First-principles data

Task: estimate the r2SCAN+rVV10 with HSE06 band edges result for P2/c ZnWO4(010) on P21/c Ag2SiS3(001).
Answer: valence offset (film less substrate) -2.01 eV and conduction offset (film less substrate) -0.165 eV

Q: What does r²SCAN give for Th2SnO2 [I4/mmm, #139]?
A: The shear modulus is 46 GPa and the Young's modulus is 121 GPa.

Task: estimate the r2SCAN+rVV10 result for Fm-3m BaF2(111) on Pm-3m SrTiO3(110).
Answer: work of separation 1.13 J/m², shortest distance across 2.05 Å and interface dipole -1.28 eV

Task: estimate the r2SCAN+rVV10 result for Fd-3m YPt2(111) on Fm-3m Li3Sb(111).
Answer: shortest distance across 2.57 Å and interface dipole -0.140 eV

Task: estimate the r²SCAN result for Mg2Zn2InNS4 [P3m1, #156].
Answer: bulk modulus 86 GPa

Task: estimate the r2SCAN+rVV10 result for zirconium(0001) with a zirconium nitride (100) overlayer.
Answer: work of separation 2.95 J/m², shortest distance across 2.32 Å and contact potential -2.25 eV

Task: estimate the r²SCAN result for the (100) surface of Ru4Be3Si [P4/mmm].
Answer: surface energy 2.46 J/m²

Q: What does r²SCAN give for VW4B3 [Cmcm]?
A: The volume is 11.4 Å³ per atom.